Simulation summary

BaMg2P2(10-11)/BaMg2As2(10-11) | r²SCAN+rVV10 | ideal work of separation (W_sep): 1.23 J m⁻² | smallest cross-interface atomic separation: 2.61 Å | interface dipole Δ: -0.151 eV
hexagonal NbN(10-10)/LaRh(111), fit 3 | r²SCAN+rVV10 | ideal work of separation (W_sep): 2.38 J m⁻² | smallest cross-interface atomic separation: 2.00 Å | contact potential difference Φ(NbN) − Φ(LaRh): 2.35 eV
P-421m BaS3(100) on I4/mmm Ba2SnO4(001) | r²SCAN+rVV10 | ideal work of separation (W_sep): 0.316 J m⁻² | smallest cross-interface atomic separation: 3.13 Å | interface dipole Δ: 0.798 eV
I4/mmm In(110) on Pm-3m YMg(110), fit 3 | r²SCAN+rVV10 | ideal work of separation (W_sep): 2.02 J m⁻² | smallest cross-interface atomic separation: 3.01 Å | contact potential difference Φ(In) − Φ(YMg): 0.386 eV
MnPt(001)/ZnTe(100) | r²SCAN+rVV10 (remark: this method failed a lab check: work of separation) | ideal work of separation (W_sep): 1.87 J m⁻²
Cmcm YSi(010) on P42/n Ag4SiO4(101) | r²SCAN+rVV10 (remark: this method failed a lab check: work of separation) | ideal work of separation (W_sep): 3.28 J m⁻²
Fm-3m Au(111) on Pca21 ZrO2(210) | r²SCAN+rVV10 (remark: this method failed a lab check: work of separation) | ideal work of separation (W_sep): 0.893 J m⁻²
I41/amd YPO4(100) on P-3m1 La2O3(0001), fit 2 | r²SCAN+rVV10 | ideal work of separation (W_sep): 1.40 J m⁻² | smallest cross-interface atomic separation: 2.17 Å | interface dipole Δ: 1.09 eV
Im-3m Li(110) on Cmcm ZrSi2(021), fit 3 | r²SCAN+rVV10 | ideal work of separation (W_sep): 2.01 J m⁻² | smallest cross-interface atomic separation: 2.48 Å | contact potential difference Φ(Li) − Φ(ZrSi2): -1.55 eV
hexagonal MoS2(0001)/CeO2(111) | r²SCAN+rVV10 | ideal work of separation (W_sep): 0.357 J m⁻² | smallest cross-interface atomic separation: 2.95 Å | interface dipole Δ: 0.0631 eV
AgInO2(01-12)/CaO(100) | r²SCAN+rVV10 | ideal work of separation (W_sep): 1.66 J m⁻² | smallest cross-interface atomic separation: 2.21 Å | interface dipole Δ: 1.67 eV
HoAuSn(110)/trigonal SiO2(01-11) | r²SCAN+rVV10 | ideal work of separation (W_sep): 1.80 J m⁻² | smallest cross-interface atomic separation: 2.11 Å | interface dipole Δ: -0.0520 eV
ZrC(100)/Cr5B3(001) | r²SCAN+rVV10 | ideal work of separation (W_sep): 4.16 J m⁻² | smallest cross-interface atomic separation: 2.09 Å | contact potential difference Φ(ZrC) − Φ(Cr5B3): -0.281 eV
AlGaAs2(100) [zincblende (110)]/monoclinic Ga2O3(100) | r²SCAN+rVV10 | ideal work of separation (W_sep): 0.867 J m⁻² | smallest cross-interface atomic separation: 1.82 Å | interface dipole Δ: 0.568 eV
SnTe(100)/Si2CN4(100) | r²SCAN+rVV10 | ideal work of separation (W_sep): 0.732 J m⁻² | smallest cross-interface atomic separation: 2.20 Å | interface dipole Δ: -0.983 eV
SrGa2Te4(010)/ZnO(0001)A | r²SCAN+rVV10 | ideal work of separation (W_sep): 1.14 J m⁻² | smallest cross-interface atomic separation: 2.36 Å | interface dipole Δ: -0.830 eV
NbAs2(001)/Ca3BiN(110), fit 2 | r²SCAN+rVV10 (remark: this method failed a lab check: work of separation) | ideal work of separation (W_sep): 1.35 J m⁻²
KBr(110)/InP(110) | r²SCAN+rVV10 | ideal work of separation (W_sep): 0.294 J m⁻² | smallest cross-interface atomic separation: 2.82 Å | interface dipole Δ: -1.23 eV
MoP(10-11)/TmTl(110) | r²SCAN+rVV10 | ideal work of separation (W_sep): 3.08 J m⁻² | smallest cross-interface atomic separation: 2.65 Å | contact potential difference Φ(MoP) − Φ(TmTl): 0.438 eV
YOF(0001)/ZnO(0001)A | r²SCAN+rVV10 | ideal work of separation (W_sep): 1.20 J m⁻² | smallest cross-interface atomic separation: 1.89 Å | interface dipole Δ: 0.104 eV
AlGaAs2(100) [zincblende (110)]/Pb3O4(100) | r²SCAN+rVV10 | ideal work of separation (W_sep): 1.58 J m⁻² | smallest cross-interface atomic separation: 1.72 Å | interface dipole Δ: -0.386 eV
AlInP2(100) [zincblende (110)]/Nb2O5(100) | r²SCAN+rVV10 | ideal work of separation (W_sep): 0.828 J m⁻² | smallest cross-interface atomic separation: 1.71 Å | interface dipole Δ: -0.182 eV
I41/amd TaBO4(110) on I41/amd ThCl4(101) | r²SCAN+rVV10 | ideal work of separation (W_sep): 0.787 J m⁻² | smallest cross-interface atomic separation: 2.20 Å | interface dipole Δ: -0.276 eV
SnO2(101)/ScAlN2(100) [wurtzite (11-20)], fit 3 | r²SCAN+rVV10 | ideal work of separation (W_sep): 3.22 J m⁻² | smallest cross-interface atomic separation: 1.78 Å | interface dipole Δ: 0.922 eV